Simulation summary

Q: What does LDA give for La/K co-doped perovskite BaTiO<sub>3</sub> (1 La_Ba + 1 K_Ba per 8 f.u.) (most stable configuration found, fully relaxed, monoclinic Cm, pseudocubic a ≤ b ≤ c) (remark: the same calculation in r2SCAN+rVV10 missed its lab check; the cell is polar, so this may be a frozen ferroelectric's response)?
A: The soft-mode frequency along a is 85 cm-1, the soft-mode frequency along b is 85 cm-1, the soft-mode frequency along c is 80 cm-1, the soft-mode share of the ionic permittivity along a is 0.19, the soft-mode share of the ionic permittivity along b is 0.19 and the soft-mode share of the ionic permittivity along c is 0.25.

Task: estimate the r²SCAN+rVV10 result for Ba-alloyed RP Sr<sub>4</sub>Ti<sub>3</sub>O<sub>10</sub> (2 Sr → Ba per 2 f.u.) (lowest arrangement found, stress-free, space group Cm, the ideal Ruddlesden-Popper cell's axes a ≤ b) (remark: this method missed its lab check; functionals disagree on whether it's polar; the cell is polar, so this may be a frozen ferroelectric's response).
Answer: soft-mode frequency along a 42 cm-1, soft-mode frequency along b 42 cm-1, soft-mode frequency along c 244 cm-1, soft-mode share of the ionic permittivity along a 0.49, soft-mode share of the ionic permittivity along b 0.49 and soft-mode share of the ionic permittivity along c 0.48

Task: estimate the LDA result for a NaCl-type MgO–ZnO superlattice with (110) orientation (2 and 2 cation planes in turn, stress-free, space group Pmmn, pseudocubic axes a ≤ b) (remark: the same calculation in r2SCAN+rVV10 missed its lab check).
Answer: soft-mode frequency along a 165 cm-1, soft-mode frequency along b 165 cm-1, soft-mode frequency along c 214 cm-1, soft-mode share of the ionic permittivity along a 0.25, soft-mode share of the ionic permittivity along b 0.25 and soft-mode share of the ionic permittivity along c 0.22

Task: estimate the LDA result for perovskite BaTiO<sub>3</sub> with 1 Ba replaced by Cd in a supercell of 8 formula units (stress-free, space group Amm2, pseudocubic axes a ≤ b ≤ c) (remark: the same calculation in r2SCAN+rVV10 missed its lab check; functionals give different space groups; the cell is polar, so this may be a frozen ferroelectric's response; one mode may be slightly unstable).
Answer: soft-mode frequency along a 61 cm-1, soft-mode frequency along b 39 cm-1, soft-mode frequency along c 39 cm-1, soft-mode share of the ionic permittivity along a 0.83, soft-mode share of the ionic permittivity along b 0.29 and soft-mode share of the ionic permittivity along c 0.29

Task: estimate the LDA result for the 8-formula-unit SrZrO<sub>3</sub> perovskite supercell with 1 Mg substituted for Zr and 2 La for Sr (lowest-energy config. found, stress = 0, SG P1, pseudocubic a ≤ b ≤ c) (remark: the same calculation in r2SCAN+rVV10 missed its lab check; the cell is polar, so this may be a frozen ferroelectric's response).
Answer: soft-mode frequency along a 121 cm-1, soft-mode frequency along b 159 cm-1, soft-mode frequency along c 174 cm-1, soft-mode share of the ionic permittivity along a 0.14, soft-mode share of the ionic permittivity along b 0.08 and soft-mode share of the ionic permittivity along c 0.11

Task: estimate the r²SCAN+rVV10 result for rutile TiO2 with 2 Sc for Ti and 1 Mo for Ti in 16 formula units (lowest arrangement found, stress-free, space group Fmm2, the ideal rutile cell's axes a ≤ b) (remark: this method missed its lab check; the rutile cell can't hold a distortion that may lower it; functionals give different space groups; the cell is polar, so this may be a frozen ferroelectric's response; undoped rutile TiO2 comes out much too soft).
Answer: soft-mode frequency along a 43 cm-1, soft-mode frequency along b 43 cm-1, soft-mode frequency along c 49 cm-1, soft-mode share of the ionic permittivity along a 0.56, soft-mode share of the ionic permittivity along b 0.56 and soft-mode share of the ionic permittivity along c 0.61

Task: estimate the r²SCAN+rVV10 result for the 8-formula-unit BaTiO<sub>3</sub> perovskite supercell with 1 Ta substituted for Ti and 1 N for O (most stable configuration found, fully relaxed, monoclinic Cm, pseudocubic a ≤ b ≤ c) (remark: this method missed its lab check; the cell is polar, so this may be a frozen ferroelectric's response).
Answer: soft-mode frequency along a 170 cm-1, soft-mode frequency along b 170 cm-1, soft-mode frequency along c 172 cm-1, soft-mode share of the ionic permittivity along a 0.22, soft-mode share of the ionic permittivity along b 0.22 and soft-mode share of the ionic permittivity along c 0.19

Task: estimate the r²SCAN+rVV10 result for perovskite BaTiO<sub>3</sub> containing 2 K-for-Ba substitution(s) and 1 O vacancy among 8 formula units (most stable configuration found, fully relaxed, monoclinic Cm, pseudocubic a ≤ b ≤ c) (remark: this method missed its lab check; the cell is polar, so this may be a frozen ferroelectric's response).
Answer: soft-mode frequency along a 182 cm-1, soft-mode frequency along b 182 cm-1, soft-mode frequency along c 304 cm-1, soft-mode share of the ionic permittivity along a 0.16, soft-mode share of the ionic permittivity along b 0.16 and soft-mode share of the ionic permittivity along c 0.17

Task: estimate the r²SCAN+rVV10 result for anatase TiO2 with 1 Dy for Ti and 1 interstitial H in 16 formula units (lowest arrangement found, stress-free, space group Pm, the ideal anatase cell's axes a ≤ b) (remark: this method missed its lab check; functionals disagree on whether it's polar).
Answer: soft-mode frequency along a 246 cm-1, soft-mode frequency along b 251 cm-1, soft-mode frequency along c 280 cm-1, soft-mode share of the ionic permittivity along a 0.52, soft-mode share of the ionic permittivity along b 0.33 and soft-mode share of the ionic permittivity along c 0.15

Task: estimate the r²SCAN+rVV10 result for rutile TiO<sub>2</sub> codoped with 2 Y_Ti and 2 F_O per 8 f.u. (lowest-energy configuration found, relaxed to zero stress, space group P1, parent rutile axes with a ≤ b) (remark: this method missed its lab check; the rutile cell is partly reconstructed; undoped rutile TiO2 comes out much too soft).
Answer: soft-mode frequency along a 272 cm-1, soft-mode share of the ionic permittivity along a 0.08 and soft-mode share of the ionic permittivity along b 0.29